HSE06 run on RbLiO (rubidium lithium oxide) [Cmce, orthorhombic], element: Li finished: average lithium binding energy = 2.82 eV, V_avg for 100% Li extraction = 2.82 V, volume change upon lithium uptake relative to the lithium-free structure = -2.2 %, energy of the fully Li-extracted structure relative to competing phases = 312 meV atom⁻¹, theoretical band gap after complete Li removal = 2.94 eV